Relaxed structures from a DFT study of these cases:
- cleavage on the (001) plane of ZrSi2 (Cmcm); C49 structure, axes c < a < b
- the (001) surface of ZrSi2 (Cmcm); C49 structure, axes c < a < b, cut between atomic planes 1.83 Å apart, with Zr and Si outermost on both sides

They can include metastable forms, forms that only their symmetry keeps from distorting, and reference structures, such as a clean host or a free molecule. Many lattices were held, and may come from another functional. Learned potentials proposed many of the starting structures, and made any amorphous part.

A slab (20 Si and 10 Zr atoms), relaxed in r2SCAN with the first 9 atoms held:
30
Lattice="3.6865 0 0 1.8432 7.4343 0 0 0 30.8" pbc="T T F"
Zr 3.686 1.576 13.583
Si 1.843 3.714 13.583
Si 3.686 6.668 13.583
Si 1.843 0.767 15.416
Si 3.686 3.72 15.416
Zr 1.843 5.859 15.416
Zr 3.686 1.576 17.249
Si 1.843 3.714 17.249
Si 3.686 6.668 17.249
Si 3.686 7.019 6.151
Zr 3.686 1.554 6.427
Zr 1.843 5.927 7.997
Si 1.843 0.836 8.132
Si 3.686 3.682 8.081
Si 1.843 3.738 9.808
Si 3.686 6.632 9.875
Zr 3.686 1.579 9.963
Zr 1.843 5.872 11.733
Si 1.843 0.732 11.752
Si 3.686 3.734 11.753
Si 1.843 0.789 19.104
Si 3.686 3.714 19.059
Zr 1.843 5.868 19.069
Si 1.843 3.707 20.838
Si 3.686 6.697 20.913
Zr 3.686 1.543 21.024
Zr 1.843 5.815 22.643
Si 3.686 3.767 22.689
Si 1.843 0.394 23.043
Si 1.843 2.626 23.707

A slab (20 Si and 10 Zr atoms), relaxed in r2SCAN with the first 9 atoms held:
30
Lattice="3.6865 0 0 1.8432 7.4343 0 0 0 30.8" pbc="T T F"
Zr 3.686 1.576 13.583
Si 1.843 3.714 13.583
Si 3.686 6.668 13.583
Si 1.843 0.767 15.416
Si 3.686 3.72 15.416
Zr 1.843 5.859 15.416
Zr 3.686 1.576 17.249
Si 1.843 3.714 17.249
Si 3.686 6.668 17.249
Zr 3.686 1.691 6.423
Si 1.843 3.731 6.367
Si 1.843 0.552 7.92
Si 3.686 3.746 8.023
Zr 1.843 5.848 8.136
Zr 3.686 1.547 9.894
Si 1.843 3.712 9.933
Si 3.686 6.673 9.91
Si 1.843 0.77 11.741
Si 3.686 3.718 11.723
Zr 1.843 5.867 11.753
Si 1.843 0.738 19.095
Si 3.686 3.736 19.071
Zr 1.843 5.875 19.073
Zr 3.686 1.547 20.917
Si 1.843 3.712 20.949
Si 3.686 6.692 20.979
Si 3.686 3.699 22.581
Zr 1.843 5.867 22.788
Si 1.843 0.798 22.876
Si 3.686 6.874 24.675

A slab (20 Si and 10 Zr atoms), relaxed in r2SCAN with the first 9 atoms held:
30
Lattice="3.6865 0 0 1.8432 7.4343 0 0 0 30.8" pbc="T T F"
Zr 3.687 1.576 13.583
Si 1.844 3.714 13.583
Si 3.687 6.668 13.583
Si 1.844 0.767 15.416
Si 3.687 3.72 15.416
Zr 1.844 5.859 15.416
Zr 3.687 1.576 17.249
Si 1.844 3.714 17.249
Si 3.687 6.668 17.249
Si 3.687 7.022 6.152
Zr 3.687 1.55 6.42
Zr 1.844 5.934 8.002
Si 1.844 0.844 8.131
Si 3.687 3.683 8.073
Si 1.844 3.741 9.801
Si 3.687 6.639 9.877
Zr 3.687 1.584 9.96
Zr 1.844 5.873 11.734
Si 1.844 0.737 11.753
Si 3.687 3.734 11.757
Si 1.844 0.774 19.079
Si 3.687 3.722 19.071
Zr 1.844 5.877 19.08
Zr 3.687 1.582 20.917
Si 3.687 6.744 20.943
Si 1.844 3.729 20.992
Si 3.687 3.81 22.688
Zr 1.844 5.937 22.662
Si 1.844 0.613 23.02
Si 3.687 1.754 23.926

A slab (20 Si and 10 Zr atoms), relaxed in r2SCAN with the first 9 atoms held:
30
Lattice="3.6865 0 0 1.8432 7.4343 0 0 0 30.8" pbc="T T F"
Zr 3.688 1.576 13.583
Si 1.844 3.714 13.583
Si 3.688 6.668 13.583
Si 1.844 0.767 15.416
Si 3.688 3.72 15.416
Zr 1.844 5.859 15.416
Zr 3.688 1.576 17.249
Si 1.844 3.714 17.249
Si 3.688 6.668 17.249
Zr 3.688 1.679 6.432
Si 1.844 3.722 6.377
Si 1.844 0.555 7.933
Si 3.688 3.739 8.029
Zr 1.844 5.845 8.143
Zr 3.688 1.543 9.904
Si 1.844 3.708 9.937
Si 3.688 6.671 9.915
Si 1.844 0.774 11.747
Si 3.688 3.718 11.725
Zr 1.844 5.865 11.752
Si 1.844 0.775 19.078
Si 3.688 3.727 19.072
Zr 1.844 5.877 19.078
Zr 3.688 1.585 20.915
Si 3.688 6.748 20.943
Si 1.844 3.732 20.994
Si 3.688 3.816 22.688
Zr 1.844 5.941 22.662
Si 1.844 0.617 23.02
Si 3.688 1.759 23.922

A slab (20 Si and 10 Zr atoms), relaxed in r2SCAN with the first 6 atoms held:
30
Lattice="3.6865 0 0 1.8432 7.4343 0 0 0 29" pbc="T T F"
Si 1.843 0.766 13.583
Si 3.687 3.72 13.583
Zr 1.843 5.858 13.583
Zr 3.687 1.575 15.416
Si 1.843 3.714 15.416
Si 3.687 6.667 15.416
Si 1.843 0.501 6.116
Si 3.687 3.764 6.347
Zr 1.843 5.877 6.322
Zr 3.687 1.518 8.007
Si 1.843 3.702 7.998
Si 3.687 6.653 8.085
Si 1.843 0.768 9.888
Si 3.687 3.698 9.896
Zr 1.843 5.851 9.924
Zr 3.687 1.561 11.742
Si 1.843 3.703 11.727
Si 3.687 6.678 11.744
Si 1.843 0.756 17.255
Si 3.687 3.731 17.272
Zr 1.843 5.873 17.256
Zr 3.687 1.583 19.074
Si 1.843 3.735 19.103
Si 3.687 6.666 19.11
Si 1.843 0.781 20.913
Si 3.687 3.732 21.001
Zr 1.843 5.915 20.991
Zr 3.687 1.557 22.677
Si 1.843 3.67 22.652
Si 3.687 6.932 22.882

A slab (40 Si and 20 Zr atoms), relaxed in r2SCAN with the first 12 atoms held:
60
Lattice="3.6865 0 0 0 14.8687 0 0 0 29" pbc="T T F"
Si 1.843 0.767 13.583
Si 0 3.72 13.583
Zr 1.843 5.859 13.583
Si 0 8.201 13.583
Si 1.843 11.155 13.583
Zr 0 13.293 13.583
Zr 0 1.576 15.416
Si 1.843 3.714 15.416
Si 0 6.668 15.416
Zr 1.843 9.01 15.416
Si 0 11.148 15.416
Si 1.843 14.102 15.416
Si 1.843 0.493 6.117
Si 0 7.928 6.117
Si 0 3.755 6.348
Zr 1.843 5.868 6.322
Si 1.843 11.189 6.348
Zr 0 13.303 6.322
Zr 0 1.509 8.008
Si 1.843 3.693 7.999
Zr 1.843 8.944 8.008
Si 0 11.128 7.999
Si 0 6.645 8.086
Si 1.843 14.079 8.086
Si 1.843 0.762 9.888
Si 0 3.693 9.897
Zr 1.843 5.844 9.925
Si 0 8.197 9.888
Si 1.843 11.127 9.897
Zr 0 13.279 9.925
Zr 0 1.557 11.742
Si 1.843 3.699 11.727
Si 0 6.676 11.744
Zr 1.843 8.992 11.742
Si 0 11.134 11.727
Si 1.843 14.11 11.744
Si 1.843 0.759 17.254
Si 0 3.735 17.271
Zr 1.843 5.877 17.256
Si 0 8.193 17.254
Si 1.843 11.169 17.271
Zr 0 13.311 17.256
Zr 0 1.59 19.074
Si 1.843 3.742 19.102
Si 0 6.672 19.111
Zr 1.843 9.024 19.074
Si 0 11.176 19.102
Si 1.843 14.106 19.111
Si 1.843 0.79 20.913
Si 0 8.224 20.913
Si 0 3.741 21
Zr 1.843 5.925 20.99
Si 1.843 11.175 21
Zr 0 13.359 20.99
Zr 0 1.566 22.677
Si 1.843 3.68 22.65
Zr 1.843 9 22.677
Si 0 11.114 22.65
Si 0 6.941 22.881
Si 1.843 14.375 22.881

A slab (40 Si and 20 Zr atoms), relaxed in r2SCAN with the first 18 atoms held:
60
Lattice="3.6865 0 0 0 14.8687 0 0 0 30.8" pbc="T T F"
Zr 0.001 1.576 13.582
Si 1.844 3.714 13.582
Si 0.001 6.668 13.582
Zr 1.844 9.01 13.582
Si 0.001 11.148 13.582
Si 1.844 14.102 13.582
Si 1.844 0.767 15.416
Si 0.001 3.72 15.416
Zr 1.844 5.859 15.416
Si 0.001 8.201 15.416
Si 1.844 11.155 15.416
Zr 0.001 13.293 15.416
Zr 0.001 1.576 17.249
Si 1.844 3.714 17.249
Si 0.001 6.668 17.249
Zr 1.844 9.01 17.249
Si 0.001 11.148 17.249
Si 1.844 14.102 17.249
Si 0.001 6.973 6.129
Zr 1.844 9.003 6.342
Si 0.001 11.123 6.389
Si 1.844 0.534 7.937
Zr 1.844 5.925 8.023
Si 1.844 11.155 8.048
Si 0.001 8.194 8.121
Zr 0.001 13.296 8.122
Si 0.001 3.745 8.173
Zr 0.001 1.551 9.82
Si 1.844 3.721 9.818
Si 0.001 6.591 9.891
Zr 1.844 8.992 9.946
Si 0.001 11.148 9.921
Si 1.844 14.164 9.916
Si 1.844 0.789 11.734
Si 0.001 3.714 11.746
Si 0.001 8.16 11.743
Si 1.844 11.158 11.732
Zr 0.001 13.304 11.743
Zr 1.844 5.853 11.759
Si 1.844 0.726 19.088
Si 0.001 3.723 19.099
Zr 1.844 5.87 19.088
Si 0.001 8.224 19.097
Si 1.844 11.148 19.085
Zr 0.001 13.287 19.072
Zr 0.001 1.557 20.885
Si 1.844 3.714 20.91
Si 0.001 6.73 20.915
Si 1.844 14.025 20.94
Zr 1.844 8.985 21.011
Si 0.001 11.155 21.013
Si 1.844 0.76 22.71
Zr 1.844 5.862 22.709
Si 1.844 11.18 22.658
Si 0.001 3.721 22.783
Zr 0.001 13.359 22.808
Si 0.001 7.968 22.894
Si 1.844 3.689 24.442
Zr 0.001 1.569 24.489
Si 1.844 14.407 24.702

A slab (40 Si and 20 Zr atoms), relaxed in r2SCAN with the first 12 atoms held:
60
Lattice="3.6865 0 0 0 14.8687 0 0 0 29" pbc="T T F"
Si 1.844 0.767 13.583
Si 0 3.72 13.583
Zr 1.844 5.859 13.583
Si 0 8.201 13.583
Si 1.844 11.155 13.583
Zr 0 13.293 13.583
Zr 0 1.576 15.416
Si 1.844 3.714 15.416
Si 0 6.668 15.416
Zr 1.844 9.01 15.416
Si 0 11.148 15.416
Si 1.844 14.102 15.416
Si 1.844 0.419 6.023
Si 1.844 2.724 6.095
Zr 0 13.289 6.341
Si 1.844 11.202 6.388
Si 1.844 6.729 6.468
Zr 0 4.638 6.81
Si 0 7.132 7.813
Zr 0 1.442 8.047
Si 0 11.171 8.016
Si 1.844 14.058 8.111
Zr 1.844 9.092 8.172
Si 1.844 3.427 8.369
Zr 1.844 5.871 9.731
Si 1.844 0.743 9.922
Si 0 3.727 9.93
Si 0 8.215 9.925
Si 1.844 11.192 9.972
Zr 0 13.318 9.966
Zr 0 1.582 11.739
Si 0 6.642 11.696
Si 0 11.142 11.741
Si 1.844 3.733 11.768
Zr 1.844 8.99 11.761
Si 1.844 14.104 11.774
Si 1.844 0.765 17.225
Zr 1.844 5.879 17.238
Si 1.844 11.136 17.231
Si 0 3.726 17.258
Si 0 8.227 17.303
Zr 0 13.287 17.259
Zr 0 1.551 19.033
Si 1.844 3.677 19.027
Si 0 6.654 19.074
Si 0 11.141 19.069
Si 1.844 14.126 19.077
Zr 1.844 8.998 19.268
Si 1.844 11.441 20.63
Zr 1.844 5.777 20.827
Si 1.844 0.811 20.888
Si 0 3.698 20.983
Zr 0 13.426 20.952
Si 0 7.737 21.186
Zr 0 10.23 22.189
Si 1.844 8.139 22.531
Si 1.844 3.667 22.611
Zr 0 1.579 22.658
Si 1.844 12.145 22.904
Si 1.844 14.45 22.976
